According to DFT (r2SCAN), an O atom (bonded to 1 In, 1 Ga and 2 Zn; 2.62 Å from the defect) at an O vacancy holding one H (charge -1; as H on metal; the missing O was bonded to 1 In, 1 Ga and 1 Zn; nearest metals In at 1.7 Å, Zn at 1.8 Å, Ga at 2.3 Å, In at 3.7 Å and In at 4.2 Å) in low-density a-InGaZnO4 model with ρ = 4.75 g·cm⁻³ (remark: such values missed their lab check; a learned potential made the glass; metals trap two of the electrons, and in HSE06 such forms are almost never as stable as charge +1) has a quadrupole coupling C_Q of ¹⁷O of -1.77 MHz and a field-gradient asymmetry η of 0.86.